Compound  Space group  System  Functional  Result
Fe3Co4Ge  P4/mmm  at 2 GPa  r2SCAN+rVV10  density of states within about 0.2 eV of the Fermi energy 0.281 states/eV per atom; degree of spin polarisation around E<sub>F</sub> 8.92 %; maximum spin magnetic moment on a single atom 3.144 μB
TiPdS2  R-3m  -  HSE06  density of states within about 0.2 eV of the Fermi energy 0.275 states/eV per atom; mean carrier speed at the Fermi energy 3.224 10⁵ m/s